First-principles data

[HSE06] Sc2Pb (space group #129): theoretical band gap Eg = 0.00 eV
[PBEsol] MgHgGe2P4 (space group I-4), -1.2% uniaxial strain along [001]: theoretical band gap Eg = 0.95 eV
[MN12-SX] CTe2 (space group #136), pressurized to 4 GPa: theoretical band gap Eg = 0.21 eV
[AM05] Cs3K2AgSb2 (space group #166): theoretical band gap Eg = 0.93 eV
[HSE06] Cr3Mo3Sn2 (space group #148): theoretical band gap Eg = 0.00 eV
[HISS] NbV3Mo2Si2 (space group #25), +0.5% axial strain in the [010] direction: theoretical band gap Eg = 0.00 eV
[revTPSS] Sr2CaGa2As4 (space group C2/m), -3.6% biaxial strain in the (001) plane: theoretical band gap Eg = 0.00 eV
[HSE06] Pb3ZnS4 (space group #123), fixed Pb3CdS4 cell: theoretical band gap Eg = 0.92 eV
[HISS] NbFeAs (space group P-62m) (remark: not the ground state): theoretical band gap Eg = 0.00 eV
[LDA] Mg5RhAg (space group P4/mmm): theoretical band gap Eg = 0.00 eV
[evGW@r²SCAN] HfAl2F8 (space group #12), -1% (010) biaxial strain: theoretical band gap Eg = 7.56 eV
[HSE06] ScHfNO2 (space group #24), +2% (001) biaxial strain: theoretical band gap Eg = 3.48 eV
[r²SCAN] RbCaH3 (space group #221), (001) plane strained biaxially by +2.4%, remaining dimensions unchanged: theoretical band gap Eg = 3.78 eV
[HSE06] HgMoF6 (space group #194): theoretical band gap Eg = 0.78 eV
[rVV10] C18H12P4 (space group P-1): theoretical band gap Eg = 0.78 eV
[GLLB-SC] GeBiSbTe4 (space group #11): theoretical band gap Eg = 0.87 eV [expt.: GeBiSbTe4 (trigonal, R-3m): band gap = 0.2 eV]